[DFT-r2SCAN] tetragonal KBS2O8 in #130, at 600 K: lattice thermal conductivity (c) = 2.6 W/(m K)
[r2SCAN+rVV10] orthorhombic strontium gold arsenide Sr2AuAs in #38, 197Au Mössbauer spectrum: quadrupole splitting (Au) = 4.22 mm/s, field gradient Vzz (Au) = 39.4 ×10²¹ V/m², field gradient's asymmetry (Au) = 0.23
[r2SCAN with spin–orbit coupling] monoclinic Ti-V-Mn compound Ti4VMn in #12: magnetic anisotropy constant = 0.0088 MJ/m³, magnetic anisotropy energy = 0.0026 meV per magnetic atom, magnetic anisotropy field = 0.11 T, magnetic hardness parameter = 0.50, bound on the energy product = 9 kJ/m³
[r2SCAN with HSE06 band edges] orthorhombic Cd4OS3 in #31, substitutional F impurity at the O site, in the growth that favours it most: formation energy with Fermi level in mid gap = -0.37 eV